{"formula": "Sb_i in amorphous Ta75Si25", "case": "geometry-optimized from the largest cavities, site average", "xc": "RPBE on r²SCAN geometries", "remark": "not checked against measurements; a learned potential made the glass", "solution energy with bulk antimony as the reference state [eV]": 2.04}
{"formula": "Mo_i in amorphous Sc2O3", "case": "total charge +2, EF halfway between the band edges, sample mean over cells with the metal at each cell's lowest-energy site", "xc": "r²SCAN+rVV10 on r²SCAN geometries", "remark": "not checked against measurements; a learned potential made the glass; charge or spin leaves the guest in some cells", "solution energy with bulk molybdenum as the reference state [eV]": 0.84, "formation energy with μ_Mo set to the energy of an isolated Mo atom [eV]": -5.15}